First-principles data

tetragonal CaMnIrGe2 in #119, (100) facet, t_film = 4.0 Å / hybrid DFT (HSE06) / magnetic moment: 0.9 μB per atom
monoclinic Li2SiS3 in #9 / hybrid DFT (HSE06) / theoretical band gap Eg: 4.4 eV
monoclinic ScNbFeGe2 in #12 / DFT (r2SCAN) / D_calc: 7.001 g/cc / mean nearest-neighbor separation: 2.465 Å / a: 9.997 Å / lattice constant b: 3.848 Å / lattice parameter c: 9.440 Å / lattice angle β of the conventional cell: 117.7 °
tetragonal Ag2CuSnSe4 in #121, (100) facet, t_film = 11.4 Å / r²SCAN+D3(BJ) / density of states within about 0.2 eV of the Fermi energy: 0.421 states/eV per atom
MoCS in Cmc21, (010) surface, 20.2 Å film / DFT (LDA) / density of states within about 0.2 eV of the Fermi energy: 0.414 states/eV per atom
cubic Ba2SrMnO6 in #225 / DFT-PBEsol / density of states within about 0.4 eV of the Fermi energy: 0.668 states/eV per atom / spin polarization P close to the Fermi level: 55.17 % / maximum site-projected spin moment: 1.135 Bohr magnetons
rhombohedral lanthanum aluminate, substitutional tungsten on the aluminum site (W_Al), 1-in-8 replacement / r²SCAN+D3(BJ)-ATM (remark: doubtful: differences from other cells or methods may come from unequal k-meshes, smearings or other settings) / maximum site-projected spin moment: 1.429 Bohr magnetons
Pt2SnBi, thin (001)-oriented layer, ~15 Å thick ({10-10} of the parent hexagonal lattice), outermost Bi replaced by P / DFT-PBEsol / theoretical band gap Eg: 0.0 eV
monoclinic KLaGeS4 in #4, neutral germanium vacancy (V_Ge), 28-atom supercell / r²SCANh / theoretical widest band gap in the vicinity of the Fermi level: 2.484 eV / theoretical highest occupied to lowest unoccupied eigenvalue gap: 2.484 eV; vs expt.: undoped KLaGeS4 (monoclinic, P21): band gap 3.4 eV
monoclinic In2GaAs3 in #6, substitutional tin on the arsenic site (Sn_As) (site 3 of 6), 1-in-12 replacement / r²SCAN+SOC (remark: doubtful: it includes the strain energy of another functional's geometry) / substitutional energy: 1.7 eV
SrAuBiSe3 in P21/m, (110) surface, 10.8 Å film / HISS (remark: doubtful: it includes the strain energy of another functional's geometry) / surface formation energy: 0.6 J/m^2
hexagonal BaSi2 (barium disilicide) in #191, (10-11) facet, t_film = 14.5 Å / hybrid DFT (HSE06) (remark: doubtful: it includes the strain energy of another functional's geometry) / surface formation energy: 0.3 J/m^2
tetragonal LuSi2NbO8 in #82, substitutional aluminum on the silicon site (Al_Si) (site 2 of 2), 1-in-8 replacement / DFT (r2SCAN) / substitutional energy: 2.1 eV
monoclinic TiPtSe4 in #12, ultrathin sheet, thickness of 2 layers / SOGGA / ionization potential: 5.2 eV
CaPd2NiGa4 in R-3m, (10-10) surface, 4.8 Å film / DFT (r2SCAN) / density of states within about 0.2 eV of the Fermi energy: 0.474 states/eV per atom
orthorhombic YAgHfS4 in #74 / DFT (LDA) (remark: doubtful: it includes the strain energy of another functional's geometry) / ΔEf: -1.5 eV per atom